DFT results

bixbyite In2O3 [Ia-3], Ag on In's site, charge +1, spin 1/2, on the In site with 6 O at a mean 2.18 Å, about Ci symmetry, nucleus: In with 6 O at 2.12 to 2.26 Å, 3.34 Å from the atom with the most spin, mean of 2 alike; PBEsol on HSE06 geometries; NQCC of ¹¹⁵In: 139 MHz; net spin within the atom's Voronoi cell: 0.000 electrons
monoclinic InGaZnO4 [No. 10], Mn_Ga, Ga and Zn ordered in rows, charge -1, spin 5/2, about Cs symmetry, nucleus: In with 6 O at 2.15 to 2.22 Å, 3.63 Å from the atom with the most spin, mean of 2 alike; DD-PBE0 on HSE06 geometries; NQCC of ¹¹⁵In: 164 MHz; net spin within the atom's Voronoi cell: 0.002 electrons